With ωB97M-V//ωB97X-D3(BJ), we obtain for gaseous Zr(NCO)3 (name: tris(isocyanato)zirconium) (remark: not checked against measurements) an adiabatic ionization energy of 7.28 eV.
Calculations on ZrO2 in the polar orthorhombic Pca2_1 phase ((001) film, -3% biaxial strain, single domain, axis 1 = long axis, axis 3 ∥ P (fluorite reference)) with LDA (remark: not checked against measurements; functionals disagree widely) yield a piezoelectric constant d33,f of a clamped film (along its normal) of -1.99 pm/V.
With RPBE//rev-vdW-DF2, we obtain for Ru(Me-amd)2(CO) adsorbed on Al-terminated RuAl(100) (Me-amd: N,N'-dimethylacetamidinate) (remark: the same calculation in rev-vdW-DF2 missed its lab check) a formation energy (against Ru(s), CH4(g), NH3(g), H2O(g) and H2(g)) of 11.11 eV.
Calculations on a vacuum-separated Hf0.5Zr0.5O2 (100) slab containing 8 cation planes and constructed from the tetragonal structure (space group P42/nmc) (indices for lattice parameters 3.6, 3.6 and 5.2 Å, cation planes alternately Hf and Zr, ε_biaxial = -1.5%, pristine surfaces) with PBEsol on r2SCAN+rVV10 geometries (remark: not checked against measurements; the film left that phase as it relaxed, and what it became depends on the search) yield an excess energy per surface area (mean of both faces, relative to the equally strained crystal) of 1.215 J/m², an energy relative to the bulk monoclinic (P21/c) phase without strain of 457.9 meV per cation and a magnitude of the difference between its faces' vacuum levels of 0.00 eV.